Computed values

## gaseous YCl2(OtBu), name: (tert-butoxo)dichloroyttrium
ωB97M-V without VV10//ωB97X-D3(BJ) results
remark: not checked against measurements
mean static electronic polarizability: 17.9 Å³

## amorphous ternary oxide containing indium and zinc in a mole ratio of 1 to 2, O atom (bonded to 1 In and 3 Zn; 3.25 Å from the defect) at an O vacancy (charge +2; the missing O was bonded to 1 In and 3 Zn; nearest metals Zn at 2.1 Å, Zn at 2.3 Å, In at 2.6 Å, Zn at 2.9 Å and Zn at 2.9 Å)
r2SCAN results
remark: not checked against measurements; a learned potential made the glass; without the cell's charged background, about 0.2 eV higher per unit of positive charge; with the core hole its sign may differ
initial-state O 1s binding-energy shift (relative to its element's mean in the defect-free film): -0.04 eV
initial-state O 1s binding-energy shift (relative to the same atom without the defect): -0.09 eV

## CO adsorbed on the Ir(111) surface with 7.8 preadsorbed CO per nm², 1.03 nm² cell
rev-vdW-DF2 results
remark: the layer rearranges into a higher form than its reference, and a lower one may exist
net Bader charge on the adsorbate: -0.12 e
work function change on adsorption: 0.04 eV
highest harmonic wavenumber of the adsorbate: 1993 cm-1

## dissociation of aqueous [Sr(C4H4O6)(H2O)6] into H⁺ and [Sr(C4H4O6)(OH)(H2O)5]⁻, ligand, in any protonation state: L-tartrate
PBE0-D3(BJ)/SMD//B3LYP-D4 with no outer waters and a literature proton hydration energy results
remark: the same calculation in ωB97M-V/SMD missed its lab check; the method's mean absolute error on like measurements is 4.1 log units
pKa at 25 °C: 18.2

## bare amorphous InGaZnO4, one impact of a neutral 35 eV Ar atom, incident along the normal, on a line that passes 0.86 Å from O 2.0 Å below the top and 1.02 Å from Zn 2.0 Å below the top, slab at 0 K
r²SCAN molecular dynamics results
remark: one trajectory, not a mean; a learned potential made the glass
kinetic energy of the atoms that stay (at the run's end, after 296 fs): 11.52 eV
gain in potential energy (at the run's end, after 296 fs): 15.51 eV
energy carried off by the damping that stands for the surrounding solid (at the run's end, after 296 fs): 6.88 eV

## C-type yttrium(III) oxide, Y-site Sb (SbY), on the Y site with 6 O neighbours at a mean 2.28 Å, net spin 1 μB at charge -3 and 0 μB at charge -4
r2SCAN results
remark: it has rearranged away from the named sites; one charge is never the lowest (negative U); the same atoms are lower as another defect; the host also self-traps holes; such energies were too low in their lab check
vertical emission energy if radiative (hole capture at charge -4): 3.36 eV

## monoclinic Hf0.5Zr0.5O2, space group P21/c, doped with praseodymium (18.8% of cation sites) and containing 4.69% compensating oxygen vacancies, stress-free, one quasi-random Hf13Zr13Pr6O61 cell
HSE06 results
remark: not checked against measurements; the monoclinic phase is strongly distorted
shortest edge of the pseudocubic cell: 5.244 Å
middle edge of the pseudocubic cell: 5.262 Å
longest edge of the pseudocubic cell: 5.396 Å

## an extra Ta atom in amorphous Mo2C, relaxed from the largest voids, mean over sites
r2SCAN results
remark: not checked against measurements; a learned potential made the glass
solution energy (against bulk Ta): 0.81 eV

## reaction Ni(CO)4* → Ni(CO)3* + CO* on Ni-terminated δ-Ni2Si(100) (axes b < a < c) precovered with 3.8 CO per nm², 1.05 nm² cell
harmonic transition-state theory on r²SCAN+rVV10//rev-vdW-DF2 results
remark: the same calculation in rev-vdW-DF2 missed its lab check on clean surfaces' barriers; the layer rearranges into a higher form than its reference, and a lower one may exist; only an estimate, as no saddle converged; may be too fast, as any rise to the separated fragments isn't counted
log10 of the reaction probability per collision from the gas (300 °C, if the layer doesn't block it): 0.0

## ZnO (P63mc) with As on 6.25% of the Zn sites (2.6×10²¹ cm⁻³), periodic array of neutral dopants, at the undoped r2SCAN lattice, site symmetry m, no spin-orbit coupling
LAK on r²SCAN geometries results
remark: not checked against measurements
Fermi level above the conduction band edge (undoped host with as many electrons in rigid bands): 1.737 eV
density of states at the Fermi level (undoped host with as many electrons in rigid bands): 3.3e+21 per eV per cm³

## reaction AlH3(N(CH3)3)* → AlH2(N(CH3)3)* + H* on Al-terminated Al3Ta(110) precovered with 17.9 Ta per nm², 1.4 nm² cell
harmonic transition-state theory on optB88-vdW//rev-vdW-DF2 results
remark: the same calculation in rev-vdW-DF2 missed its lab check on clean surfaces' barriers; no saddle, as the path falls straight to the products; may be too fast, as any rise to the separated fragments isn't counted
log10 of the reaction probability per collision from the gas (300 °C): 0.0

## the reactant complex of the gas-phase ligand exchange SiF(CH3)3 + Al(CH3)3 → Si(CH3)4 + Al(CH3)2F, singlet
ωB97X-D3(BJ) results
entropy at 298 K and 1 bar relative to the separated reactants: -155.6 J/(mol K)
total Hirshfeld charge on the first reactant's atoms: 0.25 e

## (100) facet of LiF, ligand transfer F* + SiCl2(CH3)2 → Cl* + SiFCl(CH3)2, which hands Cl to a top Li atom (originally bonded to 5 F), 1.18 nm² cell
HSE06-D3(BJ)//r²SCAN+rVV10 results
remark: not checked against measurements; the product has a lower form
reaction energy (from the separated reactants to the separated products): 1.40 eV
desorption energy of the gaseous product: 1.29 eV

## amorphous ternary oxide containing indium and gallium in a mole ratio of 1 to 5, Ga atom (bonded to 5 O at 1.86 to 2.03 Å), defect-free, quenched sample 4
r2SCAN results
remark: such values missed their lab check; a learned potential made the glass
quadrupole coupling C_Q of ⁷¹Ga: -12.7 MHz
field-gradient asymmetry η: 0.38

## exchange reaction TaF5(g) + Ga(CH3)3(g) → Ta(CH3)F4(g) + Ga(CH3)2F(g)
CCSD(T)//ωB97X-D3(BJ) results
remark: not checked against measurements
reaction enthalpy at 298 K: 38.1 kJ/mol

## bare rutile SnO2(110), ordered monolayer of the carboxylic acid C13H26O2 (R-COOH → RCOO* + H*, R = dodecyl, H* on a surface anion), 2.33 molecules per nm², 1 per cell
rev-vdW-DF2 results
remark: this kind of calculation missed its lab check; sensitive to the slab's thickness
monolayer thickness (from the uncoated surface's top atom to the molecules', not counting H): 8.1 Å

## clean GaAs(110) surface, surface As atom (bonded to 3 Ga, and to Zr of the adsorbate; 0.2 Å below the adsorbate-free surface's top heavy atom) beside intact adsorbed Zr(NMe2)4, coverage 0.74 per nm²
HSE06 ΔSCF on r²SCAN+rVV10 geometries results
remark: its lab check passed, but had no case like this
core-level As 3d5/2 binding-energy shift (relative to the substrate's own line): -0.39 eV

## amorphous ternary oxide containing indium and gallium in a mole ratio of 2 to 1, In atom (bonded to 7 O; 2.85 Å from the defect) at interstitial H (charge +1; as a hydroxyl; nearest metals In at 2.5 Å, In at 2.5 Å, In at 2.6 Å, In at 2.9 Å and Ga at 3.0 Å)
r2SCAN results
remark: such values missed their lab check, which had only other elements; a learned potential made the glass
quadrupole coupling C_Q of ¹¹⁵In: -159 MHz
field-gradient asymmetry η: 0.84

## amorphous In-Ga oxide (In:Ga = 1:2), Ga atom (bonded to 4 O; 2.76 Å from the defect) at an O vacancy (charge +2; the missing O was bonded to 2 Ga; nearest metals Ga at 1.9 Å, Ga at 2.7 Å, Ga at 2.8 Å, In at 2.8 Å and Ga at 3.1 Å)
LAK on r²SCAN geometries results
remark: such values missed their lab check; a learned potential made the glass
quadrupole coupling C_Q of ⁷¹Ga: 25.8 MHz

## ordered Hf0.5Zr0.5O2 (#7), Sc–Si complex (ScHf–SiHf), polar orthorhombic phase, Hf and Zr in alternate (001) planes, charge 0, spin 1/2, about C1 symmetry, nucleus: Zr with 7 O at 2.01 to 2.50 Å, 2.5 Å from the atom with the most spin
HSE06 results
remark: a lower, rearranged state exists
quadrupole coupling eQVzz/h of ⁹¹Zr: -63.5 MHz
field-gradient asymmetry η: 0.34
net spin on the atom (in its Voronoi cell): -0.004 electrons
net s spin on the atom (in its PAW sphere): -0.001 electrons
net d spin on the atom (in its PAW sphere): -0.002 electrons

## diamond (110) face with all other surface sites capped by H atoms, reaction Cl* + H* → HCl(g) (recombinative desorption) at two bonded surface atoms (C-Cl and C-H), 1.07 nm² cell
RPBE//r²SCAN+rVV10 results
remark: not checked against measurements
reaction energy (to the separated products): 1.68 eV
reaction energy (to the adsorbed products, before desorption): 1.74 eV
desorption energy of the gaseous product: -0.07 eV

## amorphous In-Ga-Zn oxide (In:Ga:Zn = 5:1:6), O atom (bonded to 4 In; 2.99 Å from the defect) at an O vacancy (charge +2; the missing O was bonded to 2 In and 2 Zn; nearest metals Zn at 2.1 Å, In at 2.2 Å, In at 2.6 Å, Zn at 2.8 Å and Zn at 3.1 Å)
r2SCAN results
remark: not checked against measurements; a learned potential made the glass; without the cell's charged background, about 0.2 eV higher per unit of positive charge; with the core hole its sign may differ
initial-state O 1s binding-energy shift (relative to its element's mean in the defect-free film): -0.01 eV
initial-state O 1s binding-energy shift (relative to the same atom without the defect): 0.20 eV

## bixbyite indium sesquioxide, Si–Zn complex (SiIn–ZnIn), charge +1, spin 1/2, on the In site with 6 O at a mean 2.19 Å and the In site with 6 O at a mean 2.19 Å, about C1 symmetry, nucleus: In with 6 O at 2.10 to 2.29 Å, 2.2 Å from the atom with the most spin
HSE06 results
remark: a lower, rearranged state exists; the isotropic part lacks core polarization
principal ¹¹⁵In hyperfine value (smallest in size): -75.8 MHz
principal ¹¹⁵In hyperfine value (middle in size): -77.5 MHz
principal ¹¹⁵In hyperfine value (largest in size): -79.2 MHz

## H3PO4 attack on Ge(OH)3-F with Ge–F cleavage in water, 3 further explicit waters, etchant at 1 mol/L, associative path
LC-ωPBE-D3(BJ)/SMD//B3LYP-D4 results
remark: this method missed its lab check
Gibbs energy of the intermediate relative to the separated reactants (adduct, 25 °C): -4.7 kJ/mol

## reaction Rh(EtCp)* → Rh(cyclo[C(CHCH3)CHCHCHCH])* + H* on Rh(100)
RPBE//rev-vdW-DF2 results
activation barrier from the adsorbed reactant: 1.08 eV

## hydroxylated monoclinic ZrO2(-111) surface (4.5 bridging OH/nm²), O atom (bonded to H and C; donating an H bond to O) of intact adsorbed tBuCOOH, coverage 0.75 per nm²
r²SCAN on r²SCAN+rVV10 geometries results
remark: at best metastable, as a reacted form is lower
Bader charge of O (ground state): -1.25 e
Bader charge of O (with the core hole, counting its charge): -0.74 e
adsorbate's gain of Bader electrons with the core hole (which overstates the charge transfer): 0.15

## (-111) surface of monoclinic HfO2, originally clean, then dosed with 0.8 HBr per nm², recoil ejection of HfBr from the surface, kick along the outward normal to the group HfBr as a whole with ligands that it shared with its neighbours, which has 6 Hf-O and 2 Br-Hf bonds to the surface and whose Hf lies 2.03 Å below the highest atom, 1.31 nm² cell at 0 K, one trajectory after a recoil of 22.89 eV, the departing fragment being the kicked atoms with any ligands that hung on them, less any that have broken away
r²SCAN molecular dynamics results
rise of the departing fragment (at 116.8 fs): 3.51 Å
rise of the departing fragment (at 142.3 fs): 4.02 Å
rise of the departing fragment (at 169.3 fs): 4.51 Å
rise of the departing fragment (at 200.8 fs): 5.01 Å
rise of the departing fragment (at 233.8 fs): 5.50 Å
rise of the departing fragment (at 269.8 fs): 6.02 Å

## reaction Si3H8* → SiH3SiH2SiH2* + H* on Ni/Si-terminated NiSi(111) with 1.9 dmap (1-dimethylamino-2-propoxide) per nm² preadsorbed, 1.54 nm² cell, dmap: 1-dimethylamino-2-propoxide
harmonic transition-state theory on RPBE//rev-vdW-DF2 results
remark: the layer has a lower arrangement that the search missed; getting through the layer probably has a higher barrier; no saddle, as the path falls straight to the products
log10 of the reaction probability per collision from the gas (300 °C, if the layer doesn't block it): -9.1

## otherwise hydrogen-terminated Si(110) surface, reaction AsH2* + H* → AsH* + H2(g) (elimination from an adsorbed fragment; the group's H leaves with the other site's H) at two bonded surface atoms (Ge-AsH2 and Ge-H), 1.25 nm² cell
rev-vdW-DF2//r²SCAN+rVV10 results
remark: not checked against measurements; its electronic state is in doubt; the path's product lies well above the lowest
reverse barrier (from the adsorbed products): -0.07 eV

## RuSi (Pm-3m), in biaxial tension in (110), equal strains in the plane, free along its normal
PBEsol results
remark: past the first instability in r2SCAN
mean in-plane true stress (at 6% biaxial strain): 19.5 GPa
mean in-plane true stress (at 8% biaxial strain): 22.8 GPa
mean in-plane true stress (at 10% biaxial strain): 24.7 GPa
mean in-plane true stress (at 12% biaxial strain): 25.4 GPa
mean in-plane true stress (at 14% biaxial strain): 24.7 GPa

## layered hexagonal AlN with its layers held flat and P on 8.33% of the anion sites, stress-free, Al48P4N44 cell
r²SCAN+rVV10 results
effective coordination number of Al: 4.2
mean bond length of Al: 1.961 Å
effective coordination number of N: 4.2
mean bond length of N: 1.948 Å
effective coordination number of P: 5.0
mean bond length of P: 2.202 Å

## amorphous multicomponent oxide with In, Ga and Zn cations in a mole ratio of 2:1:2, O atom (of a hydroxyl; neighbours In at 2.16 Å (which has 5 O), In at 2.22 Å (5 O), Zn at 2.33 Å (5 O); H at 0.981 Å; 0.98 Å from the defect) at two interstitial H from a split H2 (charge 0; as one H on metal and a hydroxyl; the metals nearest to either H are Zn at 1.6 Å, In at 2.7 Å, In at 2.8 Å, Zn at 2.8 Å and In at 3.1 Å)
HSE06 on r²SCAN geometries results
remark: such values missed their lab check; a learned potential made the glass
quadrupole coupling C_Q of ¹⁷O: -5.47 MHz
field-gradient asymmetry η: 0.57